First-principles data

| compound | symmetry | system | functional | computed band gap Eg [eV] |
|---|---|---|---|---|
| (001) Hf₂ZnC surface | Cmcm, orthorhombic | 4.5-Å-thick slab | r²SCAN | 0.0 |